Simulation summary

At the PBEsol level, La2Pd2Cu (space group #71) shows a lattice constant a of 4.536 Å, a lattice parameter b of 5.573 Å, a lattice constant c of 8.479 Å, a mass per unit volume of 8.586 g/cc, a mean NN distance of 2.779 Å and a shortest nearest-neighbor distance of 2.664 Å.